Calculated properties

Calculations on a (110)-oriented surface of tetragonal MgZnS2 (I-42d) (9.8-Å-thick slab) with PET-OMAD-S (machine-learned potential) yield a γ_surf of 0.6 J m-2.
Calculations on a neutral Mo-on-Cu antisite in MoCuAl2 (Cmmm) (32-atom cell) with r²SCAN yield an average outward relaxation of the first-neighbor shell around the defect of 0.041 angstrom and a maximum host-atom displacement of 0.079 angstrom.
Calculations on monoclinic Pb2GeTe3 (C2/m) with PBEsol yield an a-axis lattice constant of 7.659 angstrom, a unit-cell edge length b of 13.37 angstrom, a unit-cell parameter c of 4.406 angstrom, a density of 7.821 g cm⁻³, an average distance from each atom to its closest neighbor of 3.062 angstrom and an average distance from Te to its 6 nearest neighbors of 3.138 angstrom.
With WC, we obtain for a (110)-oriented surface of tetragonal Ti2FeCoSb2 (I-42d) (8.3-Å-thick slab) a density of states within about 0.2 eV of the Fermi energy of 0.704 states/eV per atom, a DOS spin polarization near EF of -25.16 % and a maximum atom-resolved spin moment of 1.645 μ_B.
With r²SCAN, we obtain for tetragonal SrScAs (P4/nmm) a volume per atom of 30 Å³ per atom.
With HSE06, we obtain for a (10-10)-oriented surface of trigonal Pb2SnS2Te (P-3m1) (7.4-Å-thick slab) a γ_surf of 0.2 J m-2.
Calculations on V_Ni^× in tetragonal HfTiMoNi (P4mm) (32-atom simulation cell) with HSE12 yield a density of states within about 0.4 eV of the Fermi energy of 0.573 states/eV per atom.
With vdW-DF-C09, we obtain for Au_Hg in tetragonal HgS (P4_2/mnm) (sublattice concentration 1/16) a substitution energy E_sub of 1.7 eV.